First-principles data

TiRh4Zn3 (I4/mmm)
functional: r2SCAN meta-GGA
partial DOS of Ti 3d states at E_F per eV and Ti atom: 0.40
partial DOS of Rh 4d states at E_F per eV and Rh atom: 0.49
partial DOS of Zn 3d states at E_F per eV and Zn atom: 0.022

tetragonal Pd3 Pt5 (P4/mmm, No. 123)
functional: r2SCAN meta-GGA
partial DOS of Pd 4d states at E_F per eV and Pd atom: 1.47
partial DOS of Pt 5d states at E_F per eV and Pt atom: 1.56

hexagonal Ca1 La2 Ni6 (P6/mmm, No. 191)
functional: r2SCAN meta-GGA
partial DOS of Ca 3d states at E_F per eV and Ca atom: 0.12
partial DOS of La 5d states at E_F per eV and La atom: 0.32
partial DOS of La 4f states at E_F per eV and La atom: 0.026
partial DOS of Ni 3d states at E_F per eV and Ni atom: 0.29

tetragonal Al2 Pd2 Y1 (I4/mmm, No. 139)
functional: r2SCAN meta-GGA
partial DOS of Y 4d states at E_F per eV and Y atom: 0.79
partial DOS of Pd 4d states at E_F per eV and Pd atom: 0.23
partial DOS of Al 3p states at E_F per eV and Al atom: 0.49